Computed values

a dielectric-dependent hybrid+SOC gives the β-(In<sub>x</sub>Ga<sub>1−x</sub>)<sub>2</sub>O<sub>3</sub> (x = 0.125)/β-Al<sub>0.25</sub>In<sub>0.25</sub>Ga<sub>1.5</sub>O<sub>3</sub> interface, coherently strained to (001)-oriented β-Al<sub>0.25</sub>In<sub>0.25</sub>Ga<sub>1.5</sub>O<sub>3</sub> a conduction band offset of the second layer with respect to the first layer of 0.160 eV, a computed band gap of the first layer of 4.78 eV and a computed band gap of the second layer of 4.93 eV.
HSE06+SOC gives the In<sub>x</sub>Ga<sub>1−x</sub>Sb (x = 0.125)/AlAs<sub>1−x</sub>Sb<sub>x</sub> (x = 0.625) interface, coherently strained to (001)-oriented In<sub>0.75</sub>Ga<sub>0.25</sub>As a conduction band offset of the second layer with respect to the first layer of 0.161 eV, a valence band offset of the first layer with respect to the second layer of 0.797 eV, a computed band gap of the first layer of 0.531 eV and a computed band gap of the second layer of 1.49 eV.
a dielectric-dependent hybrid+SOC gives the PbTiO<sub>3</sub>/CaSnO<sub>3</sub> interface, coherently strained to (001)-oriented NaNbO<sub>3</sub> (remark: this method failed a lab check: barrier for electrons) a conduction band offset of the second layer with respect to the first layer of 0.946 eV.
HSE06+SOC gives the In<sub>0.4375</sub>Ga<sub>0.5625</sub>As<sub>0.625</sub>P<sub>0.375</sub>/Al<sub>x</sub>Ga<sub>1−x</sub>As (x = 0.3125) interface, coherently strained to (001)-oriented GaAs a conduction band offset of the second layer with respect to the first layer of 0.398 eV, a valence band offset of the first layer with respect to the second layer of 0.119 eV, a computed band gap of the first layer of 1.20 eV and a computed band gap of the second layer of 1.72 eV.
HSE06+SOC gives In0.4375Ga0.5625P/ZnS0.4375Se0.5625 on GaAs(110) (remark: this method failed a lab check: barrier for electrons) a conduction band offset of the second layer with respect to the first layer of -0.131 eV.
HSE06+SOC gives the In<sub>0.25</sub>Ga<sub>0.75</sub>As<sub>0.4375</sub>P<sub>0.5625</sub>/In<sub>x</sub>Al<sub>1−x</sub>P (x = 0.1875) interface, coherently strained to (001)-oriented GaAs a conduction band offset of the second layer with respect to the first layer of -0.182 eV, a valence band offset of the first layer with respect to the second layer of 0.622 eV, a computed band gap of the first layer of 1.60 eV and a computed band gap of the second layer of 2.04 eV.
HSE06+SOC predicts that the Si<sub>1−x</sub>Ge<sub>x</sub> (x = 0.21875)/Ge<sub>1−x</sub>Sn<sub>x</sub> (x = 0.0625) interface, coherently strained to (001)-oriented Si<sub>0.5</sub>Ge<sub>0.5</sub> has a conduction band offset of the second layer with respect to the first layer of 0.426 eV, a valence band offset of the first layer with respect to the second layer of -0.818 eV, a computed band gap of the first layer of 0.870 eV and a computed band gap of the second layer of 0.479 eV.
HSE06+SOC gives the GaN/Al<sub>x</sub>Ga<sub>1−x</sub>N (x = 0.5625) interface, coherently strained to (0001)-oriented Al<sub>0.5625</sub>Ga<sub>0.4375</sub>N a conduction band offset of the second layer with respect to the first layer of 0.682 eV, a computed band gap of the first layer of 3.29 eV and a computed band gap of the second layer of 4.47 eV.
HSE06+SOC gives the In<sub>x</sub>Ga<sub>1−x</sub>As (x = 0.4375)/Al<sub>0.4375</sub>Ga<sub>0.5625</sub>As<sub>0.9375</sub>Sb<sub>0.0625</sub> interface, coherently strained to (001)-oriented GaAs a conduction band offset of the second layer with respect to the first layer of 0.706 eV, a valence band offset of the first layer with respect to the second layer of 0.275 eV, a computed band gap of the first layer of 0.784 eV and a computed band gap of the second layer of 1.77 eV.
HSE06+SOC gives the In<sub>x</sub>Ga<sub>1−x</sub>As (x = 0.125)/Al<sub>0.4375</sub>Ga<sub>0.5625</sub>As<sub>0.625</sub>P<sub>0.375</sub> interface, coherently strained to (001)-oriented GaAs a conduction band offset of the second layer with respect to the first layer of 0.369 eV, a valence band offset of the first layer with respect to the second layer of 0.415 eV, a computed band gap of the first layer of 1.09 eV and a computed band gap of the second layer of 1.87 eV.
HSE06+SOC predicts that the Si<sub>1−x</sub>Ge<sub>x</sub> (x = 0.53125)/Si<sub>1−x</sub>Ge<sub>x</sub> (x = 0.21875) interface, coherently strained to (001)-oriented Ge has a conduction band offset of the second layer with respect to the first layer of -0.282 eV, a valence band offset of the first layer with respect to the second layer of 0.140 eV, a computed band gap of the first layer of 0.681 eV and a computed band gap of the second layer of 0.539 eV.
HSE06+SOC gives the In<sub>0.375</sub>Ga<sub>0.625</sub>As<sub>0.8125</sub>Sb<sub>0.1875</sub>/Al<sub>0.125</sub>Ga<sub>0.875</sub>As<sub>0.5625</sub>Sb<sub>0.4375</sub> interface, coherently strained to (001)-oriented InP a conduction band offset of the second layer with respect to the first layer of 0.437 eV, a valence band offset of the first layer with respect to the second layer of -0.0987 eV, a computed band gap of the first layer of 0.505 eV and a computed band gap of the second layer of 0.843 eV.